{"compound": "bixbyite indium(III) oxide", "space_group": "Ia-3, no. 206", "system": "N replacing O, charge state -1, free-carrier scattering neglected, defect concentration 1 × 10²⁰ cm⁻³", "method": "r²SCAN + T-matrix and Boltzmann transport", "remark": "this method missed its lab check on dopants that give free carriers; the defect's scattering is probably a little low", "lattice thermal conductivity κL at 200 K [W/m·K]": 22.8, "lattice thermal conductivity κL at 400 K [W/m·K]": 9.54, "lattice thermal conductivity κL at 600 K [W/m·K]": 6.29}